[PBEsol] Al7As2Sb5 (Cm), neutral aluminum-site vacancy (V_Al) (site 7 of 7), 42-atom host supercell (remark: doubtful): net spin magnetic moment per cell = 0.379 Bohr magnetons, maximum site-projected spin moment = 0.058 Bohr magnetons
[mBEEF] ZrCu2S3 (C2/m) (remark: doubtful: it includes the strain energy of another functional's geometry): E_f = -0.97 eV per atom
[PBEsol] Ru6NbTa2Ti3 (I4mm), neutral tantalum antisite on the titanium site (Ta_Ti) (site 2 of 3), 24-atom host supercell: electronic density of states near the Fermi level (within about 0.4 eV) = 1.158 states/eV per atom
[AM05] Al4PtRu(11-20) surface (R-3m), 4.1 Å thick film: electronic density of states near the Fermi level (within about 0.2 eV) = 0.636 states/eV per atom
[HSE06] AlZn7Ca2 (P-4m2), tantalum atom occupying a calcium lattice site (Ta_Ca), 1/8 substitution: electronic density of states near the Fermi level (within about 0.4 eV) = 0.365 states/eV per atom
[PBEsol] CuPdLa2Ge2 (P-6m2): V/N = 21.9 Å³/atom
[r2SCAN] Sr6SiGeN6 (R3): electron band mass = 1.21 m₀
[DD-r2SCANH] MnZnSiO5 (P-1), neutral oxygen-site vacancy (V_O) (site 5 of 5), 32-atom host supercell (remark: not the ground state): calculated highest occupied to lowest unoccupied eigenvalue gap = 2.271 eV, net spin magnetic moment per cell = 14 Bohr magnetons, maximum site-projected spin moment = 3.445 Bohr magnetons
[PBEsol] Zn2CdMgSe4(010) surface (Cm), 6.2 Å thick film: ionisation energy = 5.72 eV
[PET-OMAD-S (machine-learned potential)] Pb3SrNaB3N6 (R-3m): G_VRH = 59.06 GPa, Young's modulus (Voigt–Reuss–Hill average) = 142.5 GPa, highest Gamma-point phonon wavenumber of the calculated cell = 1650 cm⁻¹, ν (Hill average) = 0.206, longitudinal wave velocity of the polycrystalline aggregate = 4.886 km/s, transverse elastic wave velocity in the polycrystal = 2.973 km/s
[sX-LDA] Ca2SCl2 (R-3m), two-dimensional crystal, 2L: ionisation energy = 7.77 eV
[HSE06] Ni2PtCo2, (10-11) slab, approximately 9 Å thick, indexed in the ordered unit cell, with Fe on the outermost Co sites: E_vac − E_F = 4.35 eV
[LDA] NiBi4 (P4/nbm), (100) surface, 9.7 Å film (remark: doubtful: it includes the strain energy of another functional's geometry): specific surface energy = 0.64 J/m²
[HSE06] graphite (carbon) (P6_3/mmc), chlorine at a substitutional site (Cl_C) (site 1 of 2), 1/48 substitution (remark: doubtful: it includes the strain energy of another functional's geometry): substitution energy = 10.52 eV
[SevenNet-l3i5+D3(BJ) (machine-learned potential)] Sn3S4Se2 (C2/m): compression modulus = 32 GPa
[vdW-DF-C09] Bi3Ba6O2 (I4/mmm): electronic density of states near the Fermi level (within about 0.4 eV) = 0.658 states/eV per atom